When GaSe (Fm-3m) is calculated with r²SCAN+D3(BJ), the density of states within about 0.2 eV of the Fermi level is 0.397 states/eV per atom, the mean Fermi velocity is 10.04 10⁵ m/s and the energy relative to the R-3m structure is 267.1 meV/atom.
When ordered Sn0.4Ge0.6Se0.4Te0.4S0.2 (No. 8) is calculated with PET-OMat-S (machine-learned potential), the highest zone-centre vibration of the computed cell is 216.0 cm⁻¹.
We ran DFT (r2SCAN) on B11 AgTi (remark: doubtful) and found that its mean Fermi velocity is 2.712 10⁵ m/s.
When Y2AuPd (No. 225) (on the lattice of Y2RhPd) is calculated with hybrid DFT (HSE06), the calculated band gap is 0.0 eV.